Task: estimate the DFT-r2SCAN result for BeMoO4 (P3121).
Answer: shear modulus μ 21 GPa and E 43 GPa

Q: What does r2SCAN+U give for BaCr2Si2O7 (Pnma)?
A: The density is 4.16 g/cm³ and the ΔE vs. competing phases is 30 meV/atom.